## layered perovskite Rb₂NiF₄, parallel spin configuration
AM05 results
computed band gap: 0.17 eV

## Ti₃Pt₂NiSi₃ (P3m1), ε_[112̄0] = +1%, uniaxial
HSE06 results
computed lowest direct band-gap energy E_dir: 1.813 eV